[r²SCAN+rVV10//rev-vdW-DF2] solid Al(C3H9As)Cl3 (C3H9As has SMILES C[As](C)C), molecular crystal, space group P21/m, 2 formula units per primitive cell, hypothetical packing copied from the Ga analogue (remark: the same calculation in rev-vdW-DF2 missed its lab check on differences between like compounds): static sublimation energy (no vibrations) = 106.9 kJ/mol, sublimation enthalpy at 298 K = 101.5 kJ/mol
[PBE0-D3(BJ)/SMD//B3LYP-D4] aqueous SiH(SiH3)2-H + OH⁻ reaction (Si-H cleavage, Si cluster model), 3 further explicit waters, etchant at 1 mol/L, associative path (remark: this method missed its lab check): Gibbs energy barrier at 25 °C (largest rise from the reactants or any minimum reached first) = 66.0 kJ/mol, log10 of the Eyring rate per bond in s⁻¹ (25 °C, 1 mol/L of etchant) = 1.2
[r²SCAN] Sc-substituted wurtzite AlN (16.7% cation-site substitution), (0001) film at +3% biaxial strain, one quasi-random Al40Sc8N48 cell, uniform polarization reversal through the layered hexagonal structure: spontaneous polarization (half the charge switched along c) = 106.5 μC/cm²
[r²SCAN+rVV10//rev-vdW-DF2] Ni2Si in Pnma, no. 62, (102) face, outer planes as cut: Ni/Si/Si/Si at depths of 0.0/0.2/0.3/0.4 Å, axes: 5.0 × 3.7 × 7.0 Å (remark: not checked against measurements): surface energy (at mid-range chemical potentials) = 2.4 J/m²